According to harmonic transition-state theory on RPBE//rev-vdW-DF2, the surface reaction Mo(NH$_3$)(PF$_3$)(ads) → Mo(PF$_3$)(ads) + NH$_3$(ads) on Mo/N-terminated β-Mo$_2$N(001) has a log10 of the forward rate coefficient in s⁻¹ at 200 °C of 8.5, a log10 of the forward rate coefficient in s⁻¹ at 300 °C of 9.2 and a log10 of the forward rate coefficient in s⁻¹ at 400 °C of 9.7.
At the transition-state theory on ωB97M(2)//PBE0-D3(BJ) level, the gas-phase reaction BiH2(NHMe) → BiH3 + HN=CH2 (remark: not checked against measurements) shows a log10 k∞ (s⁻¹) at 200 °C of -19.3, a log10 k∞ (s⁻¹) at 300 °C of -13.6 and a log10 k∞ (s⁻¹) at 400 °C of -9.6.
At the B2GP-PLYP-D3(BJ)//ωB97X-D3(BJ) level, Cu(OAc) → Cu + OAc (gas phase) (remark: not checked against measurements) shows a 0 K bond dissociation energy of 3.41 eV.
At the PBEsol level, the Ta vacancy at the 1/2⟨111⟩ screw dislocation in Ta [Im-3m] (Burgers vector 1/2⟨111⟩, line along ⟨111⟩, one defect per 8.5 Å of line) (remark: the same calculation in r2SCAN missed its lab check) shows a binding energy to the dislocation (positive = attractive) of 0.56 eV.
According to r2SCAN, cubic nickel monoaluminide [Pm$\bar{3}$m] ([111] tensile test under a steady hydrostatic tensile preload of 2 GPa, otherwise free to deform, stress and strain zeroed after preloading) has a volume strain ε$_V$ in tension at ε = 1% of 0.6 %, a volume strain ε$_V$ in tension at ε = 2.5% of 1.5 %, a volume strain ε$_V$ in tension at ε = 5% of 3.0 %, a volume strain ε$_V$ in tension at ε = 7.5% of 4.5 % and a volume strain ε$_V$ in tension at ε = 10% of 5.9 %.
At the PBE0-D3(BJ)//ωB97X-D3(BJ) level, the gas-phase dissociation TaCl2(OMe) → TaCl(OMe) + Cl (remark: not checked against measurements; a ground state's spin is unsure) shows a 0 K bond dissociation energy of 4.75 eV.
At the PBEsol level, Si solute at the Σ9 (221)[1$\bar{1}$0] STGB in fcc Ir (areal solute density 1.13 atoms/nm²) (remark: the same calculation in r2SCAN missed its lab check) shows a segregation energy at the most stable site, relative to the most stable site in bulk Ir (negative = bound) of -0.59 eV.
At the HISS level, substitutional N at the O site in amorphous InGaZnO$_4$ (O site, originally CN = 3 with r(O–Ga) = 1.89, 1.89 Å and r(O–In) = 2.20 Å) (remark: a learned potential made the glass; not checked against measurements, and a related check on crystals missed; one site in one model) shows an energy of the oxygen vacancy filling reaction with half a molecule of N$_2$ (defect charge 0 unfilled and -1 filled, Fermi level at the conduction band minimum, negative if favoured) of -0.70 eV and an energy of the oxygen vacancy filling reaction with half a molecule of N$_2$ (defect charge +2 unfilled and -1 filled, Fermi level at the conduction band minimum, negative if favoured) of -0.62 eV.
According to r2SCAN, Sc-doped wurtzite ZnO with Sc on 4.17% of cation sites and charge-compensating vacancies on 2.08% of cation sites (no applied stress, one SQS realization with cell contents Zn$_{45}$Sc$_2$O$_{48}$, uniformly poled (one domain)) (remark: the same calculation in r2SCAN+rVV10 missed its lab check) has a piezoelectric strain constant d$_{31}$ of -10.6 pm/V and a piezoelectric strain constant d$_{15}$ of -12.5 pm/V.
At the HSE06 on r2SCAN geometries level, an O atom (bonded to 3 Ga and 1 Zn; 3.21 Å from the defect) at an O vacancy holding two H (charge +2; as one H on metal and a hydroxyl; the missing O was bonded to 1 In and 2 Ga; nearest metals Ga at 1.6 Å, Ga at 2.0 Å, In at 2.6 Å, Ga at 3.2 Å and Ga at 3.3 Å) in amorphous oxide with a metal composition of In:Ga:Zn = 1:4:1 (remark: such values missed their lab check; a learned potential made the glass) shows a ¹⁷O quadrupolar coupling constant C_Q of 0.71 MHz.
At the HSE06 ΔSCF on r2SCAN+rVV10 geometries level, a C atom (in a molecule with no bond to the surface; bonded to H and 2 O) of intact adsorbed HCOOH on α-cristobalite SiO$_2$ (101) with silanol number α$_{OH}$ = 4.9 nm⁻² (single silanols) (adsorbed at an areal density of 0.61/nm²) (remark: not checked against measurements; less sure, as electrons probably drifted into a level that the hole pulls down) shows a C 1s XPS chemical shift with respect to C bound to H and 2 O in gas-phase HCOOH of -0.14 eV.
According to HSE06-D3(BJ)//r2SCAN+rVV10, the reaction Mo(cht)(CO)2* + H2 → MoH(cht)(CO)2* + H* (with that H on an atom that held the fragment) on a-Si$_3$N$_4$ with 4.3 NH$_2$ and 4.3 NH groups per nm² after chemisorption of Mo(cht)(CO)$_3$ as Mo(cht)(CO)$_2$* with loss of CO (1.16 nm² surface unit cell) (remark: not checked against measurements; a lower path may exist; its edge-sharing tetrahedra may be unusually reactive; one patch of a glass that a learned potential made; the reference surface relaxed to a lower form; the slab has a lower form) has a transition-state energy relative to the separated reactants of 0.98 eV.